compound  space group  case  functional  remark  isotropic ²⁹Si hyperfine coupling a [MHz]  axial ²⁹Si hyperfine coupling b (A∥ = a + 2b) [MHz]
diamond cubic Si  Fd-3m  interstitial Mg, charge +1, spin 1/2, about Td symmetry, nucleus: Si with 4 Si at 2.34 to 2.44 Å and 1 Mg at 2.50 Å, 2.5 Å from the atom with the most spin, mean of 4 alike  DD-PBE0 on HSE06 geometries  probably depends on the cell's size; sensitive to the k-mesh; the isotropic part lacks core polarization  -32.5  0.30
4H-silicon carbide  P6₃mc  vanadium on the Si site neighboring P on the Si site, 4H polytype, charge +1, spin 1/2, on the quasi-cubic site of Si and the quasi-cubic site of Si, about C1 symmetry, nucleus: Si with 4 C at 1.88 to 1.89 Å, 3.06 Å from the atom with the most spin  r2SCAN on HSE06 geometries  the isotropic part lacks core polarization  -35.5  -1.85